Calculations on CH$_{3}$CH$_{2}$CHC_ads on iridium (211) with rev-vdW-DF2 (remark: this method missed its lab check) yield a formation energy with CH$_{4}$(g) and H$_{2}$(g) as reference states of 2.26 eV.
Calculations on the aqueous cleavage of the Sn-O bond of Sn(OH)3-OZn(OH)(H2O)2 (a cluster model of an oxide of In, Ga, Zn or Sn, such as IGZO or ITO) by F⁻ (3 further explicit waters, etchant at 1 mol/L, a path on which the metal first binds the new group) with ωB97M-V/C-PCM//B3LYP-D4 (remark: this method missed its lab check; includes the metal's uptake of water; the metal may hold too few waters; forms with a further bridge, which can be much lower, were left out) yield a Gibbs free energy of the reactant complex relative to the separated reactants at 25 °C of -99.0 kJ/mol, an activation free energy from the separated reactants to the first transition state (Sn–F bond formation) at 25 °C of -63.2 kJ/mol, a ΔG(separated reactants → intermediate) at 25 °C, with the bond still intact and a new ligand other than water on the metal of -120.4 kJ/mol, a free energy of the second transition state (Sn–O bond breaking) relative to the isolated reactants at 25 °C of -68.8 kJ/mol and a Gibbs free energy of the product complex relative to the separated reactants at 25 °C of -99.8 kJ/mol.
With DFT-HSE06, we obtain for orthorhombic HfVP (hafnium vanadium phosphide) in Pnma (r2SCAN structure, axes b < a < c) a mean Fermi velocity v$_{F}$ of 4.59 ×10⁵ m/s.
With r²SCAN+rVV10 with HSE06 band edges, we obtain for $\mathrm{Pb_{In}}$ in cubic indium monophosphide in F-43m (with the pure elements as reservoirs) (remark: not checked against measurements) an E$_{form}$ (E$_{F}$ at midgap) of 1.30 eV and an equilibrium charge state for a mid-gap Fermi level of 1 e.
Calculations on a bilayer of WSSe (Se-W-S from the bottom) on MoSSe (Se-Mo-S from the bottom) in AbA AbA stacking (sites lettered from the bottom, anions in capitals, strained to a common lattice) with optB86b-vdW (remark: not checked against measurements) yield a dipole potential step (upper vacuum relative to lower vacuum) of -1397.9 mV.
With optB88-vdW//r²SCAN+rVV10, we obtain for the reaction [C5H13O2Si]* + Ru(tmm)(CO)3 → [C5H13O2Si]Ru(tmm)(CO)2* + CO (Ru(tmm)(CO)3 = tricarbonyl(trimethylenemethane)ruthenium) at a full inhibitor layer of trimethoxy(propyl)silane (bound by Si(nPr)(OMe)3 + H* → SiC5H13O2* + CH4O; 2.0 per nm²) on OH-terminated a-WO$_{3}$ (4.1 OH/nm²) as a model for tungsten native oxide (1.46 nm² cell) (remark: not checked against measurements; an unconfirmed saddle; one patch of a glass that a learned potential made) a transition-state energy referenced to the reactants at infinite separation of 1.19 eV and an activation energy from the adsorbed state of 1.92 eV.
With r²SCAN-D4//ωB97X-D3(BJ), we obtain for the gas-phase electron-impact dissociative ionization HNSi + e⁻ → H⁺ + SiN + 2e⁻ (parent molecule: iminosilylene) (remark: not checked against measurements) a thermochemical threshold E$_{th}$(0 K) of 18.81 eV.
With optB88-vdW//rev-vdW-DF2, we obtain for the reaction W(CH3)2* → W(CH2)(CH3)* + H* on W(110) (remark: the same calculation in rev-vdW-DF2 missed its lab check) a forward activation barrier from the adsorbed reactant of 0.43 eV.
Calculations on the step running along the [1-11] direction on the (110) facet of cubic elemental tantalum (Ta) in Im-3m (unreconstructed, one layer high, from the vicinal (5 4 -1) surface with terraces 12.1 Å wide) with RPBE on rescaled PBEsol geometries (remark: the same calculation in r2SCAN+rVV10 missed its lab check) yield a formation energy per step-edge period of 452 meV and a step line energy of 156.2 meV/Å.
With CCSD(T)//ωB97X-D3(BJ), we obtain for the gas-phase DEA reaction TiCl(OH)$_{3}$ + e⁻ → Ti(OH)$_{3}$ + Cl⁻ (remark: not checked against measurements; some of this molecule's thresholds have a large triples correction) a thermochemical threshold E$_{th}$(0 K) of 0.72 eV.
Calculations on gas-phase H$_{2}$ activation by Pt(PF$_{3}$)$_{3}$ through oxidative addition to yield PtH$_{2}$(PF$_{3}$)$_{3}$ with ωB97X-D3(BJ) (remark: the path may end in a higher isomer of the product) yield a q$_{Hirshfeld}$(Pt) in the product of 0.06 e.
With B2GP-PLYP-D3(BJ)//ωB97X-D3(BJ), we obtain for gaseous TiCp(OH) (name: (cyclopentadienyl)(hydroxo)titanium) (remark: not checked against measurements) an ionization energy without geometry relaxation of 6.15 eV and an adiabatic ionization potential of 6.06 eV.
Calculations on the gas-phase electron-impact dissociative ionization OsO$_{3}$F + e⁻ → F⁺ + OsO$_{3}$ + 2e⁻ with B2GP-PLYP-D3(BJ)//ωB97X-D3(BJ) (remark: not checked against measurements) yield a thermochemical threshold E$_{th}$(0 K) of 19.84 eV.
Calculations on a slab model of the tetragonal ZrO$_{2}$ (112) surface (P42/nmc, free-standing, 8 cation layers) (indexed on a 3.6 × 3.6 × 5.2 Å cell, in-plane lattice relaxed, with areas as cut, bare) with r²SCAN+rVV10 (remark: not checked against measurements; the film left that phase as it relaxed, and what it became depends on the search) yield an out-of-plane distance between metal-ion layers 1 and 2, numbered from each free surface and averaged over the two of 1.605 angstrom, an out-of-plane distance between metal-ion layers 2 and 3, numbered from each free surface and averaged over the two of 1.987 angstrom, an out-of-plane distance between metal-ion layers 3 and 4, numbered from each free surface and averaged over the two of 1.983 angstrom and an out-of-plane distance between metal-ion layers 4 and 5, numbered from each free surface and averaged over the two of 1.904 angstrom.
With DFT-r2SCAN, we obtain for 3C-SiC (F-43m) with Bi on 0.926% of the Si sites (4.5×10²⁰ cm⁻³) (periodic array of neutral dopants, at the undoped r2SCAN lattice) (remark: not checked against measurements) an average linear lattice strain if the cell were allowed to relax of 0.178 %, a linear lattice dilation per unit dopant density of 3.98 Å3 and a theoretical bandgap shift caused solely by the dopants' lattice strain of 0.003 eV.
Calculations on a C atom (in C2H6In; bonded to 3 H and In; one of 2 alike) of the adsorbed product of the step O-H* + InMe3 → O-InMe2* + CH4 on hydroxylated α-Al$_{2}$O$_{3}$ (0001) facet with bridge-bonded OH at a surface concentration of 15.3/nm² (coverage 0.73 per nm²) with r²SCAN on r²SCAN+rVV10 geometries (remark: the product may have lower forms) yield a C Bader charge (ground state) of -0.41 e, a Bader charge of C with the core hole (hole charge included) of -1.21 e, an extra electrons in the adsorbate's Bader volumes with the core hole relative to the ground state (overestimate of charge transfer) of 0.15 and a spread of initial-state C 1s binding-energy shifts over like sites (maximum minus minimum) of 0.06 eV.
Calculations on the Ti + Sr system (two neutral atoms in free space) (lowest electronic state found, relative to the separate atoms) with scalar-relativistic MP2 (remark: not checked against measurements; less sure, as one determinant describes the pair poorly) yield an E$_{int}$ at R = 2.2 Å of 2.435 eV and an E$_{int}$ at R = 2.4 Å of 1.756 eV.
With ωB97M-V without VV10//ωB97X-D3(BJ), we obtain for gaseous TiClBr2 (name: dibromochlorotitanium) (remark: not checked against measurements) a rotationally averaged electronic polarisability in the static limit of 13.8 Å3.
Calculations on layered hexagonal (held flat) Al0.75Sc0.25N with Ga on 33.3% of the cation sites (stress-free, one quasi-random Al20Ga16Sc12N48 cell) with DFT-r2SCAN (remark: the same calculation in HSE06 missed its lab check) yield a theoretical band gap (counting any defect levels) of 2.42 eV.
Calculations on the gas-phase dissociation BH2(NCO)⁺ → BH2 + NCO⁺ with ωB97M-V//ωB97X-D3(BJ) (remark: not checked against measurements) yield an energy of dissociation at 0 K of 7.03 eV.
Calculations on the etch step (*Si)(*SiF)2SiF + H2O(g) → (*Si)(*SiF)SiF(OH) + *SiHF (H2O breaking the Si-Si chain bond) on slab of Si(110) whose top-layer atoms are each capped with one F (1.25 nm² cell) with HSE06-D3(BJ)//r²SCAN+rVV10 with a CCSD(T) cluster correction (remark: not checked against measurements) yield a reactant adsorption energy (negative if bound) of -0.31 eV and an energy change on forming the product from the separated reactants of -0.12 eV.
Calculations on Ga–N bond cleavage in Ga(OH)$_{2}$(H$_{2}$O)-NHGa(OH)$_{2}$(H$_{2}$O) (a cluster model of GaN) by Cl⁻ in aqueous solution (3 further explicit waters, etchant at 1 mol/L, an alternative to the lowest path found, direct path with no adduct) with LC-ωPBE-D3(BJ)/SMD//B3LYP-D4 (remark: this method missed its lab check; the metal has fewer neighbors than in many solids, so may react far more easily than its film; the metal may hold too few waters; ωB97M-V's barriers on metals are below measured ones; forms with a further bridge, which can be much lower, were left out) yield a free energy of activation ΔG$_{act}$ (25 °C, max. rise from reactants or any prior minimum) of 58.7 kJ/mol.
With DFT-r2SCAN, we obtain for a Ga atom (neighbours O at 1.85, 1.85 and 1.85 Å; nearest metal Ga at 2.80 Å; 1.7 Å from the defect) with the most spin in its sphere at an O vacancy (charge +1; the missing O was bonded to 2 Ga and 2 Zn; nearest metals Ga at 1.7 Å, Zn at 2.0 Å, Ga at 2.5 Å, Zn at 2.7 Å and Zn at 2.9 Å) in amorphous Ga-Zn oxide (Ga:Zn = 1:1) (remark: a learned potential made the glass; this form is never the stable one in HSE06) a local s spin magnetization inside the PAW sphere of 0.097 electrons, a p component of the local spin magnetization in the PAW sphere of 0.106 electrons and a n$_{d}$↑ − n$_{d}$↓ in the atom's PAW sphere of 0.006 electrons.
Calculations on a pair of neutral He atoms in vacuum (lowest electronic state found, relative to the separate atoms) with scalar-relativistic MP2 (remark: the same calculation in r2SCAN missed its lab check on noble gases' repulsion below 80 eV) yield an E$_{int}$ at R = 0.25 Å of 88.25 eV, an E$_{int}$ at R = 0.3 Å of 65.42 eV, an E$_{int}$ at R = 0.35 Å of 51.21 eV, an E$_{int}$ at R = 0.45 Å of 33.60 eV, an E$_{int}$ at R = 0.5 Å of 27.67 eV and an E$_{int}$ at R = 0.6 Å of 18.97 eV.